First-principles data

formula	symmetry	case	theory	result
tetragonal AgBS2	I-42d, tetragonal	n-type carriers	HSE06 + spin-orbit coupling	maximum PF/τ at room temperature 2.5 ×10¹⁰ W/(m K² s); maximum PF/τ at 600 K 7.9 ×10¹⁰ W/(m K² s); maximum PF/τ at 900 K 21 ×10¹⁰ W/(m K² s)
orthorhombic Ba5HfN4F2	Amm2, orthorhombic	-	r2SCAN	ΔE_hull 36 meV/atom; E_coh 4.92 eV per atom; ρ 6.04 g cm⁻³; formation enthalpy with spin-orbit coupling -1.801 eV per atom